Calculated properties

A (100) slab of BiAuPtBaSb (space group P2<sub>1</sub>/m) (9.8 Å thick) was studied in HSE06 (remark: doubtful: it includes the strain energy of another functional's geometry), where its surface energy equals 0.55 J/m2.

Within PBEsol, a (101) slab of CuNiZr<sub>4</sub> (space group P4/mcc) (8.0 Å thick) is found to have a surface energy of 1.92 J/m2.

Within r2SCAN+SOC, the (10-10) surface of IrPd2Te6 (space group P-31m) (6.2 Å film) (remark: doubtful: it includes the strain energy of another functional's geometry) is found to have a surface energy of 0.61 J/m2.

The (100) face of BaNiO2 (space group Cmcm) (8.4 Å film) was studied in r2SCAN+rVV10, where its surface energy equals 1.55 J/m2.

The (100) surface of α-V2O5 (space group Pmmn) (5.3 Å film) was studied in PET-OMat-S (machine-learned potential), where its surface energy equals 0.26 J/m2.

A (110) slab of cobalt chromate (space group Cmcm) (4.5 Å thick) was studied in r2SCAN+rVV10 (remark: doubtful: it includes the strain energy of another functional's geometry), where its surface energy equals 0.67 J/m2.

A (100) slab of CuPt<sub>4</sub> (space group I4/m) (9.1 Å thick) was studied in r2SCAN+rVV10, where its surface energy equals 2.80 J/m2.

Within LDA, a (100) slab of Zn<sub>2</sub>MgSe<sub>2</sub>Te (space group Imm2) (8.3 Å thick) (remark: doubtful: it includes the strain energy of another functional's geometry) is found to have a surface energy of 0.47 J/m2.